DFT results

α-quartz SiO2(0001) with 9.7 geminal silanols per nm², C atom (bonded to H, O and 2 C) of intact adsorbed AlMe2(OiPr), coverage 0.70 per nm² by PBEsol ΔSCF on r2SCAN+rVV10 geometries (remark: not checked against measurements) => C 1s core-level shift (CLS) referenced to the C atom with H, O and 2 C neighbors in gas-phase Al(CH3)2(OiPr) -0.37 eV
adsorbate-free Ru (0001) facet, C atom (bonded to 3 H and C; one of 2 alike) of intact adsorbed acetone, at a coverage of 0.99/nm² by RPBE ΔSCF on r2SCAN+rVV10 geometries (remark: not checked against measurements) => core-level C 1s binding-energy shift (relative to C bonded to 3 H and C in gaseous acetone, after adding the adsorbate-free surface's work function) -1.78 eV